1. zincblende GeSi [F-43m, #216], F-on-Ge substitution: HSE06 (remark: unreliable, as a larger cell changes the relaxation energy greatly) mean phonon energy (electron capture at charge 0) 25 meV
2. cubic boron monoarsenide, Ru-on-B substitution: DD-RSH-CAM (remark: unreliable, as a larger cell changes the relaxation energy greatly) mean phonon energy (hole capture at charge 0) 37 meV
3. diamond cubic Si [Fd-3m], Pt on Si's site: HSE06 (remark: not converged with the cell's size; unreliable, as a larger cell changes the relaxation energy greatly) mean phonon energy (electron capture at charge +1) 35 meV